Formula & Symmetry & System & Method & Remark & Defect formation energy [eV] \\
\hline
Au-In-Sn compound Au$_{3}$In$_{4}$Sn$_{2}$ & I-4m2 & neutral C in an interstitial position ($\mathrm{C_{i}}$), 45 atoms per supercell, pure elements as reference & HSE06 & doubtful: it includes the strain energy of another functional's geometry & 4.1 \\
NpB$_{2}$ (neptunium boride) & P6/mmm & neutral H in an interstitial position ($\mathrm{H_{i}}$), B-rich limit, 24-atom supercell & PBEsol & - & 0.5 \\
In$_{4}$N$_{3}$P & P3m1 & neutral N vacancy (VN) (site 3 of 3), 32 atoms per supercell, pure elements as reference & SG4 & doubtful: it includes the strain energy of another functional's geometry & 1.3 \\
MoNbAs$_{3}$ (molybdenum niobium arsenide) & C2/m & neutral Mo-on-Nb antisite defect (MoNb), 30 atoms per supercell, pure elements as reference & PBEsol & - & 0.3 \\
Sc-Zn-Ga compound Sc$_{3}$Zn$_{2}$Ga & P4/mmm & neutral H in an interstitial position ($\mathrm{H_{i}}$), 24 atoms per supercell, pure elements as reference & r2SCAN+D3(BJ)+SOC & doubtful: it includes the strain energy of another functional's geometry & -0.3 \\
HfWRuC (hafnium tungsten ruthenium carbide) & P-6m2 & neutral H in an interstitial position ($\mathrm{H_{i}}$), 32 atoms per supercell, pure elements as reference & vdW-DF-cx & doubtful: it includes the strain energy of another functional's geometry & -0.6 \\
LaHCl$_{2}$ & P6$_{3}$/mmc & neutral Li in an interstitial position ($\mathrm{Li_{i}}$), 32 atoms per supercell, pure elements as reference & LDA & doubtful: it includes the strain energy of another functional's geometry & 0.2 \\
PbSnTe2 & Pmma & neutral Pb-on-Te antisite (next to 4 Pb and 2 Sn), 32-atom cell, from the pure elements & PET-OMat-S (machine-learned potential) & - & 1.7 \\
MgCd$_{4}$S$_{3}$Se$_{2}$ & P1 & neutral Se vacancy (VSe) (next to 3 Cd and 1 Mg), 30 atoms per supercell, pure elements as reference & MACE-MPA-0 (machine-learned potential) & - & 2.8 \\
CaH$_{2}$O$_{2}$ & P-3m1 & neutral H vacancy (VH), 45 atoms per supercell, pure elements as reference & MS0 & doubtful: it includes the strain energy of another functional's geometry & 2.6 \\
K2FeCuC6N6 & P-1 & neutral N vacancy (site 3 of 3), 32-atom cell, from the pure elements & HSE06 & doubtful: it includes the strain energy of another functional's geometry & 4.2 \\
WMoVSe$_{6}$ (tungsten molybdenum vanadium selenide) & - & neutral Mo-on-Se antisite defect ($\mathrm{Mo_{Se}}$) (next to 2 Mo and 1 W) in a sheet, 27 atoms per supercell, pure elements as reference & BEEF-vdW & doubtful: it includes the strain energy of another functional's geometry & 3.8 \\
MnTe2 & Cmcm & neutral Te vacancy, 24-atom cell, Te-rich & rVV10 & - & 0.5 \\
Fr2PdH6 & Fm-3m & neutral H interstitial, 36-atom cell, from the pure elements & r2SCAN+D3(BJ) & - & 2.1 \\
BaNpP$_{2}$O$_{8}$ & C2/c & neutral Ba vacancy (VBa), 48 atoms per supercell, pure elements as reference & MACE-MPA-0+D3(BJ) (machine-learned potential) & - & 8.0 \\
Mg$_{2}$YSnN (magnesium yttrium tin nitride) & P4/mmm & neutral Y vacancy (VY), 30 atoms per supercell, pure elements as reference & r2SCAN+SOC & - & 4.7 \\
TiPt$_{2}$S$_{2}$Se$_{4}$ & P-3m1 & neutral S vacancy (VS), 36 atoms per supercell, pure elements as reference & rMS-RPBEl & doubtful: it includes the strain energy of another functional's geometry & 2.0 \\
Cs$_{3}$GeF$_{7}$ & P4/mbm & neutral Cs vacancy (VCs) (10-fold site), 44 atoms per supercell, pure elements as reference & r2SCAN+D3(BJ) & doubtful: it includes the strain energy of another functional's geometry & 6.5 \\
FrAg2CuSe2 & C2/m & neutral Ag-on-Cu antisite, 24-atom cell, from the pure elements & HSE06 & doubtful: it includes the strain energy of another functional's geometry & 0.2 \\
ScNiAlO$_{4}$ (scandium nickel aluminum oxide) & Imma & neutral Sc vacancy (VSc), 28 atoms per supercell, pure elements as reference & r2SCAN+rVV10 & not the ground state; doubtful: it includes the strain energy of another functional's geometry & 12.7 \\
ScFe$_{4}$Si$_{2}$ (scandium iron silicide) & P4$_{2}$/mnm & neutral Fe vacancy (VFe), 28 atoms per supercell, pure elements as reference & HSE06 & doubtful: it includes the strain energy of another functional's geometry & 0.8 \\
Pb$_{7}$S$_{5}$Se$_{2}$ & R-3m & neutral S vacancy (VS) (site 3 of 3), 42 atoms per supercell, pure elements as reference & PET-OMAD-S (machine-learned potential) & - & 2.1 \\
Cd$_{4}$SeTe$_{3}$ & Pm & neutral Cd-on-Te antisite defect (CdTe) (site 3 of 6), 32 atoms per supercell, pure elements as reference & PBEsol & - & 2.7 \\
Ga$_{5}$Al$_{3}$AsSb$_{7}$ & Pmm2 & neutral Ga vacancy (VGa) (site 2 of 3), 32 atoms per supercell, pure elements as reference & optB86b-vdW & doubtful: it includes the strain energy of another functional's geometry & 1.7 \\